Task: estimate the HSE result for chlorine incorporated on the boron sublattice (ClB) in Mg2Rh5GaB2 (space group P4/mbm, tetragonal) (1 in every 8 substituted).
Answer: density of states within about 0.4 eV of the Fermi level 0.204 states/eV per atom

Task: estimate the GGA-PBEsol result for a neutral samarium vacancy (VSm) in SmSF (space group P4/nmm, tetragonal) (supercell size: 24 atoms).
Answer: density of states within about 0.4 eV of the Fermi level 2.173 states/eV per atom, spin polarisation near the Fermi level 85.20 %, net spin moment of the cell 32.56 μB and largest spin moment on one atom 5.072 μB

Q: What does r²SCAN give for Ta9ReSi17 (space group C2, monoclinic)?
A: The density of states within about 0.4 eV of the Fermi level is 0.339 states/eV per atom.

Task: estimate the HSEsol result for Sc4CoPd2Zn (space group R-3m).
Answer: density of states within about 0.4 eV of the Fermi level 0.460 states/eV per atom